Simulation summary

Compound; Symmetry; Theory; Remark; Result; expt.
Rh₇In; Fm-3m, No. 225; GGA-PBEsol; -; "ν (Hill average) 0.276; speed of sound (longitudinal, polycrystalline) 6.004 km/s; shear sound speed (polycrystalline) 3.342 km/s; Debye characteristic temperature from elastic data 458.5 K"; -
Ag₂CuAl; P2/m, No. 10; GGA-PBEsol; -; "ν (Hill average) 0.362; speed of sound (longitudinal, polycrystalline) 4.582 km/s; shear sound speed (polycrystalline) 2.130 km/s; Debye characteristic temperature from elastic data 289.6 K"; -
W₃Rh; Pm-3n, No. 223; HSE; -; "ν (Hill average) 0.308; speed of sound (longitudinal, polycrystalline) 5.343 km/s; shear sound speed (polycrystalline) 2.813 km/s; Debye characteristic temperature from elastic data 377.4 K"; -
HfRuIrGa; F-43m; GGA-PBEsol; -; "ν (Hill average) 0.297; speed of sound (longitudinal, polycrystalline) 5.065 km/s; shear sound speed (polycrystalline) 2.724 km/s; Debye characteristic temperature from elastic data 366.7 K"; -
MgPtPdSn; Pmmm, No. 47; GGA-PBEsol; -; "ν (Hill average) 0.378; speed of sound (longitudinal, polycrystalline) 4.120 km/s; shear sound speed (polycrystalline) 1.826 km/s; Debye characteristic temperature from elastic data 240.5 K"; -
WRh₇; Fm-3m, No. 225; GGA-PBEsol; -; "ν (Hill average) 0.258; speed of sound (longitudinal, polycrystalline) 6.302 km/s; shear sound speed (polycrystalline) 3.601 km/s; Debye characteristic temperature from elastic data 497.9 K"; -
Mg2V2I3Br5; Cm; HSE06+D3(BJ); not the ground state; ν (Hill average) 0.267; -
Cs₂KRhH₆; Fm-3m, No. 225; vdW-DF2; -; "ν (Hill average) 0.267; speed of sound (longitudinal, polycrystalline) 3.442 km/s; shear sound speed (polycrystalline) 1.941 km/s; Debye characteristic temperature from elastic data 243.8 K"; -
BaCaZnAg; Amm2, No. 38; GGA-PBEsol; -; "ν (Hill average) 0.319; speed of sound (longitudinal, polycrystalline) 2.929 km/s; shear sound speed (polycrystalline) 1.511 km/s; Debye characteristic temperature from elastic data 162.1 K"; -
RhAgCu2; Pmm2; GGA-PBEsol; -; "ν (Hill average) 0.371; speed of sound (longitudinal, polycrystalline) 4.798 km/s; shear sound speed (polycrystalline) 2.174 km/s; Debye characteristic temperature from elastic data 307.3 K"; -
BaLaSc₂O₆; Fm-3m, No. 225; GGA-PBEsol; -; "ν (Hill average) 0.291; speed of sound (longitudinal, polycrystalline) 6.556 km/s; shear sound speed (polycrystalline) 3.559 km/s; Debye characteristic temperature from elastic data 495.6 K"; -
NbRh₇; Fm-3m, No. 225; HSE; -; "ν (Hill average) 0.256; speed of sound (longitudinal, polycrystalline) 6.474 km/s; shear sound speed (polycrystalline) 3.709 km/s; Debye characteristic temperature from elastic data 510.6 K"; -
Pb₃SrO₄; Pm-3m, No. 221; SevenNet-l3i5 (machine-learned potential); -; "ν (Hill average) 0.307; speed of sound (longitudinal, polycrystalline) 3.804 km/s; shear sound speed (polycrystalline) 2.007 km/s; Debye characteristic temperature from elastic data 255.2 K"; -
ZrPtNi₄; F-43m, No. 216; GGA-PBEsol; -; "ν (Hill average) 0.296; speed of sound (longitudinal, polycrystalline) 5.658 km/s; shear sound speed (polycrystalline) 3.046 km/s; Debye characteristic temperature from elastic data 436.2 K"; -
Rb2SiH6; Fm-3m; r²SCAN; -; "ν (Hill average) 0.266; speed of sound (longitudinal, polycrystalline) 3.624 km/s; shear sound speed (polycrystalline) 2.046 km/s; Debye characteristic temperature from elastic data 276.1 K"; -
Ti₆In₂O; Fm-3m, No. 225; r²SCAN; -; "ν (Hill average) 0.310; speed of sound (longitudinal, polycrystalline) 5.926 km/s; shear sound speed (polycrystalline) 3.111 km/s; Debye characteristic temperature from elastic data 410.1 K"; -
CaYPt₂; Amm2, No. 38; GGA-PBEsol; -; "ν (Hill average) 0.336; speed of sound (longitudinal, polycrystalline) 3.673 km/s; shear sound speed (polycrystalline) 1.826 km/s; Debye characteristic temperature from elastic data 218.5 K"; -
AgCuAl₂; Pmm2, No. 25; GGA-PBEsol; -; "ν (Hill average) 0.328; speed of sound (longitudinal, polycrystalline) 5.245 km/s; shear sound speed (polycrystalline) 2.655 km/s; Debye characteristic temperature from elastic data 362.4 K"; -
BaAlF₆; Fm-3m, No. 225; LDA; -; ν (Hill average) 0.368; -
alpha-Sn; -; PET-OMAD-S (machine-learned potential); -; "ν (Hill average) 0.308; speed of sound (longitudinal, polycrystalline) 3.424 km/s; shear sound speed (polycrystalline) 1.804 km/s; Debye characteristic temperature from elastic data 184.0 K"; "Debye temperature 210 K (gray, calorimetric, low-temperature limit); Sn (I41/amd): transverse speed of sound 1.67 km/s (293 K, isotropic solid); Sn (phase not stated): longitudinal speed of sound 3.32 km/s (bulk (plate) velocity); Sn (tetragonal, I41/amd): Poisson's ratio 0.33 (298 K)"
Sr₂CuGe; Amm2, No. 38; GGA-PBEsol; -; "ν (Hill average) 0.274; speed of sound (longitudinal, polycrystalline) 3.647 km/s; shear sound speed (polycrystalline) 2.034 km/s; Debye characteristic temperature from elastic data 222.8 K"; -
Y₃InN; Pm-3m, No. 221; GGA-PBEsol; -; "ν (Hill average) 0.202; speed of sound (longitudinal, polycrystalline) 5.554 km/s; shear sound speed (polycrystalline) 3.393 km/s; Debye characteristic temperature from elastic data 400.6 K"; -
CaGa₂O₄; Fd-3m, No. 227; PET-MAD-S 1.6 (machine-learned potential); -; ν (Hill average) 0.370; -
Re6AlGe; Pm-3; HISS; -; "ν (Hill average) 0.345; speed of sound (longitudinal, polycrystalline) 5.340 km/s; shear sound speed (polycrystalline) 2.598 km/s; Debye characteristic temperature from elastic data 358.1 K"; -